{"formula": "rhombohedral Zn15Ti16GeO48", "sg": "R3, #146", "xc": "r2SCAN", "magnetic moment [Bohr magnetons per atom]": 0.00}
{"formula": "Rh2(SO4)3", "sg": "R-3", "xc": "r2SCAN", "volume per atom [Å3/atom]": 12.4}